the reaction COH* → OH* + C* on Mo(111) was studied in rev-vdW-DF2 (remark: not checked against measurements), where its reaction energy (each species adsorbed separately) equals -1.20 eV.
Within rev-vdW-DF2, Rh(CH2CHCH2)2(ads) → Rh(CH2CHCH2)(CH2CHCH)(ads) + H(ads) on RhAl(110) with mixed Al/Rh termination (remark: this method puts whole depositions too far uphill) is found to have a reaction energy (each species adsorbed separately) of -0.48 eV.
Within rev-vdW-DF2, AlCl2I(a) → AlCl2(a) + I(a) on the Al-terminated (001) face of θ-CuAl2 (remark: this method puts whole depositions too far uphill) is found to have a reaction energy (each species adsorbed separately) of 0.03 eV.
The reaction MoCl5 → MoCl4* + Cl* at a full inhibitor layer of acetic acid (bound by AcOH + OH* → C2H3O2* + H2O; 5.4 per nm²), less one molecule per cell, on amorphous Al2O3 with 7.2 OH per nm² (1.11 nm² cell) was studied in r2SCAN+rVV10 (remark: not checked against measurements; one patch of a glass that a learned potential made; the reference layer relaxed to a lower form; the slab has a lower form), where its reaction energy (from the separated reactants to the adsorbed products) equals 1.33 eV.
the step in which adsorbed CHCHC(O)CHCCHC and adsorbed O react to give adsorbed CCHC(O)CHCCHC and adsorbed OH on Ru(0001) was studied in rev-vdW-DF2 (remark: not checked against measurements), where its reaction energy (each species adsorbed separately) equals 0.38 eV.
The reaction MoCl5 → MoCl4* + Cl* at a full inhibitor layer of ethanol (bound by EtOH → C2H5O* + ½ H2; 4.2 per nm²), less one molecule per cell, on clean (111) surface of platinum (1.67 nm² surface unit cell) was studied in r2SCAN+rVV10 (remark: not checked against measurements; the inhibitors move aside, over an unknown barrier), where its reaction energy (from the separated reactants to the adsorbed products) equals -1.77 eV.
*AlH3F + *TaF4 → *TaHF4 + *AlH2F on Al-terminated Al3Ta(110) was studied in RPBE//rev-vdW-DF2 (remark: this method puts whole depositions too far uphill), where its reaction energy (each species adsorbed separately) equals -0.22 eV.
Within optB88-vdW//rev-vdW-DF2, the reaction SiBrCl* → SiCl* + Br* on Si-terminated tetragonal WSi2(112) (remark: not checked against measurements) is found to have a reaction energy (each species adsorbed separately) of -0.26 eV.
Within RPBE//r2SCAN+rVV10, the reaction SiH3* → SiH2* + H* (decomposition of an adsorbed fragment; the group's H moves to a surface Si atom that is three or more bonds from its site, and its Si atom bonds to a surface Si atom that is two bonds from its site) at the two atoms of one dimer (Si-SiH3 and Si-H) on otherwise uncovered Si(001)-2×1 surface, one P atom buried just below the reacting site (surface cell area 2.36 nm²) (remark: not checked against measurements; a bare dimer is flat rather than buckled in some state) is found to have a reaction energy of -0.63 eV and a reaction energy (to the product, at the best site found) of -0.95 eV.
Within RPBE//rev-vdW-DF2, the reaction Ru(chd)(CO)* → Ru(CO)* + chd* on Al-terminated RuAl(100) (chd: 1,3-cyclohexadiene) (remark: this method puts whole depositions too far uphill) is found to have a reaction energy (each species adsorbed separately) of 0.43 eV.
Within RPBE//rev-vdW-DF2, the step NH2* + O* → NH* + OH* on the Si-terminated (112) facet of the tetragonal phase of MoSi2 (remark: not checked against measurements) is found to have a reaction energy (each species adsorbed separately) of -0.04 eV.
MoCl* + H* → Mo* + HCl* on Mo3Si (110), Si-terminated surface was studied in rev-vdW-DF2 (remark: this method puts whole depositions too far uphill), where its reaction energy (each species adsorbed separately) equals 1.78 eV.